First-principles data

Crystal; Space group; Method; Result
HfFe3Ge2; P63/mmc; r²SCAN; incompressibility 138 GPa
cubic CeLiRb2I6; Fm-3m; r2SCAN+U; electron band mass 29.00 m_0
monoclinic Au6NbHf; C2/m; r²SCAN; "5d-projected electron count per Hf site in the occupied bands 3.1; occupied Hf 5d band centre relative to EF -3.21 eV; 4d-projected electron count per Nb site in the occupied bands 4.4; occupied Nb 4d band centre relative to EF -2.53 eV; 5d-projected electron count per Au site in the occupied bands 9.6; occupied Au 5d band centre relative to EF -5.03 eV"
NaSbO2; C2/c; r²SCAN; "distance to the convex hull 13 meV per atom; cohesive energy 3.94 eV atom⁻¹; volumetric mass density 4.75 g/cc; formation energy E_f calculated with spin–orbit coupling (SOC) -1.608 eV atom⁻¹"
orthorhombic Pa2In2Se5; Cmce; r2SCAN+rVV10; net magnetic moment μ 0.0 Bohr magnetons per atom
hexagonal Eu2AtBr3; P6_3mc; r2SCAN+rVV10; "magnitude of ms(Eu) with SOC 6.87 μ_B; net spin magnetisation including spin-orbit coupling 13.96 μB per formula unit"
Tl3ErBi2S6; C2/m; r2SCAN+rVV10; "effective hole mass along a direction tilted 7° from the normal to the a–b plane 0.57 m_0; effective mass of holes at 7° to the a-axis 0.98 m_0; effective mass of holes in the b direction 1.1 m_0"
HfZrPt4Al2; P-6m2; r²SCAN; "3p-projected electron count per Al site in the occupied bands 2.4; occupied Al 3p band centre relative to EF -3.56 eV"